DFT results

Crystal	Space group	Method	Result
monoclinic thorium dicarbide	-	DFT-r2SCAN	K0 124 GPa
Mo3Ni	Cmmm, #65	DFT-r2SCAN	energy width ΔE of the hyperbolic window 0.00 eV; average interband contribution to Im(ε) in the 800–2500 nm range 47